DFT results

* Pm-3m FeNi3(110) on Pn-3m Ag2O(110): r2SCAN+rVV10 (remark: this method failed a lab check: work of separation) work of separation 3.34 J/m²
* Co(0001) on LaGaO3(100) (orthorhombic perovskite structure): r2SCAN+rVV10 (remark: this method failed a lab check: a work of adhesion's change between two substrates) work of separation 1.67 J/m², work of adhesion (at most twice the metal's surface energy) 1.67 J/m², contact angle 110 degrees
* Bi2O2Se (103) on Ba2BiSbO6 (11-20): r2SCAN+rVV10 work of separation 0.77 J/m², shortest distance across 2.20 Å, interface dipole 0.25 eV
* P21/m PbTi3O7(001) on F-43m BeTe(111)B: r2SCAN+rVV10 work of separation 1.40 J/m², shortest distance across 1.64 Å, interface dipole -1.34 eV